DFT results

With HSE06, we obtain for platinum boride (Pt2B) [P63/mmc, no. 194] a near-Fermi-level density of states (DOS, window half-width ≈ 0.4 eV) of 0.395 states/eV per atom.
With PET-OMat-S+D3(BJ) (machine-learned potential), we obtain for barium silver bismuth telluride (BaAgBiTe3) [P21/m, no. 11] a lowest zone-centre optic mode frequency (negative when imaginary) of 23.59 1/cm.
With HSE06, we obtain for intermetallic Cu3AuIn8 [P422, no. 89] a ΔHf of -0.09 eV atom⁻¹.
With B1WC, we obtain for Cd5 S4 Te2 Zn1 [Pmm2, no. 25] a calculated band gap of 1.24 eV.